Simulation summary

α-cristobalite SiO2(101) with 4.9 single silanols per nm², after replacing 2.5 OH per nm² by F, reaction OH(surface) + HF(g) → F(surface) + H2O(g), 1.63 nm² cell / r²SCAN+rVV10 (remark: not checked against measurements) / mean reaction energy (from zero up to this coverage): -0.35 eV / mean reaction energy (from 1.2 per nm² up to this coverage): -0.35 eV
adsorbate-free W(110) surface, ordered monolayer of the thiol C7H8S (R-SH → RS* + ½ H2, R = benzyl), molecular coverage 4.72 nm⁻², 2 per periodic cell / rev-vdW-DF2 (remark: not checked against measurements) / reaction energy per molecule (from the uncoated surface and the gas, negative if favourable): -2.79 eV / reaction energy per area (from the uncoated surface and the gas, negative if favourable): -13.2 eV/nm² / work function of the uncoated surface: 5.09 eV
clean GaN(0001)-2×2 with Ga adatoms, reaction GeH4(g) → GeH3* + H* (dissociative adsorption; GeH3 goes to the Ga rest atom and H to the Ga adatom) at an adatom and the nearest rest atom (bare Ga and bare Ga), 1.05 nm² cell / r²SCAN+rVV10 (remark: not checked against measurements) / adsorption energy before reaction (negative if bound): -0.58 eV / reaction energy (from the separated reactants to the product): -1.70 eV
clean (110) surface of RuAl, Cl atom (in Cl4Mo; bonded to Mo, and to Al and Ru of the surface) of reacted MoCl5 (split into Cl4Mo (on Al and Ru) and Cl (on Al and Ru)), adsorbed at a surface density of 1.00 × 10¹⁴ per cm² / RPBE ΔSCF on r²SCAN+rVV10 geometries (remark: its lab check passed, but had no case like this; other products may be lower) / core-level Cl 2p3/2 binding energy (from the Fermi level, calibrated to one measured line): 198.80 eV
β-Si3N4, carbon-for-silicon substitution adjacent to an oxygen-for-nitrogen substitution (C_Si–O_N), charge -2, C1 symmetry, local vibrational mode: the 2nd highest of 2 found about its light atoms, in a phonon gap / RPBE at r²SCAN's lattice (remark: its lab check passed, but had no case like this; may lie within the host's longitudinal optical band) / harmonic wavenumber: 755 cm-1
biaxially strained (−3.0%) clean Si(001)-(2×1), reaction Ge2H6(g) → GeH3* + GeH3* (dissociative adsorption; the two halves go to facing atoms of two dimer rows) at whichever two nearby dimer atoms give the lowest path (bare Si and bare Si), lateral cell area of 2.22 nm² / r²SCAN+rVV10 (remark: this method missed its lab check on barriers; a state with two lone dangling bonds may have a lower, spin-polarized form) / activation barrier (from the adsorbed state): 0.69 eV / transition-state energy (relative to the separated reactants): -0.01 eV / reverse barrier: 2.04 eV / overall barrier (largest rise from any state to a later one): 0.69 eV
low-density amorphous InGaZnO4 (4.75 g/cm³), O atom (bonded to 2 Ga and 1 Zn at 1.80 to 2.03 Å), quenched, defect-free, sample ID 6 / r²SCAN with semicore states (remark: such values missed their lab check; a learned potential made the glass; the sign means little, as η is near 1) / quadrupole coupling C_Q of ¹⁷O: 3.89 MHz
an isolated pair of neutral Mg and Hf atoms, lowest electronic state found, relative to the separate atoms / scalar-relativistic ωB97M-V (remark: not checked against measurements) / interaction energy (0.6 Å apart): 682.9 eV / interaction energy (0.7 Å apart): 394.7 eV / interaction energy (0.8 Å apart): 244.3 eV
4H-SiC (P63mc), interstitial Ag, net spin 0 μB at charge +1 and 1 μB at charge 0 / HISS (remark: one charge is never the lowest (negative U); such values missed their lab check) / relaxation energy (charge +1, from the geometry of charge 0): 1.05 eV
bare Ru(0001), reaction HfCl4 → HfCl3* + Cl* at a full inhibitor layer of ethanethiol (bound by EtSH → C2H5S* + ½ H2; 6.3 per nm²), 1.57 nm² cell / r²SCAN+rVV10 (remark: not checked against measurements; the inhibitors move aside, over an unknown barrier) / reaction energy (from the separated reactants to the adsorbed products): 0.98 eV
clean (100) surface of TiN, surface Ti atom (bonded to 5 N, and to N of the adsorbate; 0.1 Å below the adsorbate-free surface's top heavy atom) beside intact adsorbed Hf(NMe2)4, adsorbed at a surface density of 0.86 × 10¹⁴ per cm² / PBEsol ΔSCF on r²SCAN+rVV10 geometries (remark: its lab check passed, but had no case like this) / core-level Ti 2p3/2 binding-energy shift (relative to the substrate's own line): -0.11 eV
Pt(111) (clean surface), reaction Ru(tmm)(CO)3 → Ru(tmm)(CO)2* + CO* (Ru(tmm)(CO)3 = tricarbonyl(trimethylenemethane)ruthenium) at a full inhibitor layer of trimethoxy(propyl)silane (bound by Si(nPr)(OMe)3 → SiC6H15O3* + ½ H2; 1.8 per nm²), less one molecule per cell,, slab cell with a surface area of 1.67 nm² / r²SCAN+rVV10 / Bader charge of the reacting Ru atom at the transition state: 0.69 e / Bader charge of the reacting C atom at the transition state: 1.02 e
NiSi (Pnma, no. 62), germanium-for-nickel substitution (Ge_Ni) / r²SCAN / relaxation volume (192-site supercell): 9.8 Å³ / distance from the defect atom to the nearest Si atom: 2.44 Å / displacement of the Ge defect atom from the center of its site: 0.06 Å / Bader charge of the Ge defect atom: -0.18 e
bixbyite In2O3 (Ia-3), interstitial Si, in the lowest form on its migration path / PBEsol (remark: not checked against measurements) / relaxation volume (charge +4, Fermi level at the valence band top): 27.4 Å³ / relaxation volume (charge +4, Fermi level at the conduction band bottom): 48.6 Å³
(101) twin boundary of TiSi2 in its C54 structure, with a the shortest axis and c the longest / RPBE (remark: not checked against measurements) / work of separation: 3.05 J/m²
amorphous Ga2O3, O atom (bonded to 3 Ga; 3.39 Å from the defect) at interstitial H (charge -1; as a hydroxyl; nearest metals Ga at 2.5 Å, Ga at 2.5 Å, Ga at 2.8 Å, Ga at 3.0 Å and Ga at 3.0 Å) / HSE06 on r²SCAN geometries (remark: such values missed their lab check; a learned potential made the glass; metals trap two of the electrons, and in HSE06 such forms are almost never as stable as charge +1; includes a lasting rearrangement of the glass) / quadrupole coupling C_Q of ¹⁷O: 4.16 MHz
monoclinic HfO2 (P21/c, no. 14), carbon-for-oxygen substitution adjacent to hydrogen at an interstitial site (C_O–H_i), charge -1, on the O site with 4 Hf at 2.14 to 2.25 Å, atom: O with 4 Hf at 2.12 to 2.33 Å and 1 C at 2.65 Å, 2.6 Å from the defect / r²SCAN ΔSCF (remark: such values missed their lab check) / core-level O 1s binding-energy shift (relative to the same site in the perfect crystal): -0.46 eV / core-level O 1s binding-energy shift (relative to the mean over O's sites in the perfect crystal): -0.22 eV / initial-state part of the O 1s shift (relative to the same site in the perfect crystal): -0.38 eV / final-state (screening) part of the O 1s shift (relative to the same site in the perfect crystal): -0.08 eV
rutile SnO2 (P42/mnm), As on Sn's site, in its lowest form at each charge / r²SCAN (remark: not checked against measurements) / relaxation volume (charge +1, Fermi level at the valence band top): -10.4 Å³ / relaxation volume (charge +1, Fermi level at the conduction band bottom): -1.8 Å³ / slope of the formation energy with tensile biaxial strain in the (001) plane (charge +1, Fermi level at the valence band top): 132 meV/% / slope of the formation energy with tensile strain under uniaxial stress along [100] (charge +1, Fermi level at the valence band top): 26 meV/%
CH3CH2CH2* → CH3CH2CH* + H* on Mo(321) / harmonic transition-state theory on optB88-vdW//rev-vdW-DF2 (remark: the same calculation in rev-vdW-DF2 missed its lab check on barriers) / log10 of the forward rate constant in s⁻¹ (200 °C): 5.7 / log10 of the forward rate constant in s⁻¹ (300 °C): 6.9 / log10 of the forward rate constant in s⁻¹ (400 °C): 7.7 / log10 of the backward rate constant in s⁻¹ (300 °C, per site at unit coverages): 5.5
elementary step SiCl3CH3* + * → SiCl2CH3* + Cl* on NbSi2(10-12) with Si termination / r²SCAN+rVV10//rev-vdW-DF2 (remark: the same calculation in rev-vdW-DF2 missed its lab check) / activation barrier from the adsorbed reactant: 0.62 eV / energy of the transition state relative to the gas-phase reactant: 0.18 eV
an O vacancy with added F near the interface of amorphous SiO2 on amorphous InGaZnO4, 6.3 Å into the amorphous InGaZnO4 from interface 2 / HSE06 (remark: one site in one model; shallow levels aren't counted) / stable charge across the gap of amorphous InGaZnO4: 1 e
(CH3)3CN(ads) on TaSi2(10-12) with Si termination / rev-vdW-DF2 (remark: this method missed its lab check) / formation energy (against CH4(g), NH3(g) and H2(g)): 1.53 eV
gas-phase dissociative ionization e⁻ + InCl2(dmp) → InCl2 + dmp⁺ (rearranged) + 2 e⁻, dmp: 3-dimethylaminopropyl / PBE0-D3(BJ)//ωB97X-D3(BJ) (remark: not checked against measurements) / thermochemical threshold energy at 0 K: 8.43 eV
wurtzite ZnO with 8.33% Ca on the cation sublattice, (0001) film, equibiaxial strain +3%, one SQS realization, cell contents Zn44Ca4O48 / r²SCAN+rVV10 / density: 5.351 g/cm³ / effective polar phonon frequency (perpendicular to c): 380 cm-1 / effective polar phonon frequency (along c): 330 cm-1